BiSbGa2O6 [Cm] by HSE => density 7.113 g/cc, ⟨d_NN⟩ 1.929 Å, a-axis lattice constant 10.53 Å, length of lattice vector b 5.261 Å, lattice parameter c 5.310 Å, angle between the a and c axes of the conventional cell 116.0 °
(11-20) RbCrSe2 surface [R-3m, rhombohedral], film 7.6 angstroms in thickness by HSE => electron affinity (EA) 3.00 eV
Ca2Cu4Si3P [P4mm, tetragonal], Se_P center, 1 in every 4 substituted by GGA-PBEsol => D(E) averaged from about 0.4 eV below to about 0.4 eV above E_F 0.253 states/eV per atom
W3Rh5 [Amm2], neutral Rh vacancy (site 3 of 3), 32-atom cell by r²SCAN => mean outward displacement of first-shell atoms from the defect site -0.030 Å, maximum displacement of a host atom from its unrelaxed position 0.086 Å
LaTe2S [Cmcm, orthorhombic], isolated sheet, number of layers: 1 by rVV10 (remark: doubtful) => E_vac − E_F 4.98 eV
FePtCuNi2 [Pm, monoclinic] by r²SCAN (remark: doubtful: it includes the strain energy of another functional's geometry) => alloy formation enthalpy from the R3m parent compounds FePtNi3 and FePtCu3 25.48 meV/atom
MgGeNb2O8 [Cm, monoclinic], Ti_Nb center (site 2 of 2), 1 in every 8 substituted by r2SCAN+D3(BJ)-ATM => maximum atom-resolved spin moment 0.107 μB
MgAuCu2 [I4/mmm, tetragonal] by WC => D(E) averaged from about 0.4 eV below to about 0.4 eV above E_F 0.300 states/eV per atom
MgSc14Hf [P4/mmm], neutral Sc vacancy (site 5 of 5), 32-atom cell, from the pure elements by GGA-PBEsol => E_form 1.80 eV
Ta2NiS4 [P-3m1, trigonal] by HSE06+D3(BJ) => computed VBM–CBM gap 0.00 eV
(11-20) EuAl2Ge2 surface [P-3m1, trigonal], film 6.3 angstroms in thickness by HSE12 (remark: doubtful: it includes the strain energy of another functional's geometry) => surface energy per unit area 0.92 J/m^2
ZnTa2O6 (zinc tantalate) [Imm2, orthorhombic] by MACE-MPA-0 (machine-learned potential) => bulk modulus B_0 171 GPa
YNiF5 [C2/c], (110) surface, 10.1 Å film by HSE (remark: not the ground state) => net spin moment 0.29 μB per atom
Sr2Cu3ZnSn4 [C222], In substituting for Sn (site 1 of 3), 1 in 12 by HSE => D(E) averaged from about 0.4 eV below to about 0.4 eV above E_F 0.299 states/eV per atom
HfZrTiPdNi3As4 [P1, triclinic] by r²SCAN => computed energy of the lowest unoccupied state relative to the highest occupied state 0.000 eV
Pt2Ag3 [R-3m, rhombohedral] by r²SCAN => a-axis lattice constant 2.807 Å, lattice parameter c 35.56 Å